DFT results

When CdGeLi4O4 (C2/m) is calculated with GGA-PBEsol, the mean Cd-site bond distance (CN = 2) is 1.994 Å.